ScInO₂ in P6₃/mmc, no. 194
functional: r²SCAN
minimum optical phonon frequency ω_min at the Γ point (imaginary modes negative): -85.62 cm^-1

BaScSiF in P4/nmm, +0.75% biaxial strain in the (100) plane
functional: PBEsol
minimum optical phonon frequency ω_min at the Γ point (imaginary modes negative): 61.43 cm^-1

HfRhNiCu in Pmmm, no. 47, +1.6% biaxial strain in the (001) plane, other dimensions held
functional: PET-OMat-S (machine-learned potential)
minimum optical phonon frequency ω_min at the Γ point (imaginary modes negative): 124.4 cm^-1

AlB2-type NbB₂ in P6/mmm, no. 191, -0.8% biaxial strain in the (10-10) plane
functional: PET-OMAD-S (machine-learned potential)
minimum optical phonon frequency ω_min at the Γ point (imaginary modes negative): 404.4 cm^-1

TaRu₃Ge₂ in P4/mmm, no. 123, +1.6% uniaxial strain along [001], other dimensions held
functional: r²SCAN
minimum optical phonon frequency ω_min at the Γ point (imaginary modes negative): 74.51 cm^-1

Sc₂InAlN₄ in R3̄m, no. 166
functional: PBEsol
minimum optical phonon frequency ω_min at the Γ point (imaginary modes negative): 117.8 cm^-1
mean electronic dielectric constant ε∞: 8.518
long-wavelength refractive index n∞ averaged over polarisation directions: 2.919
birefringence (ne − no): -0.038

Cr₂MoRh₉ in P3̄m1, no. 164
functional: PET-OMat-S (machine-learned potential)
minimum optical phonon frequency ω_min at the Γ point (imaginary modes negative): 105.7 cm^-1

CuAu2AsTe4 in I-42m
functional: PBEsol
minimum optical phonon frequency ω_min at the Γ point (imaginary modes negative): 34.81 cm^-1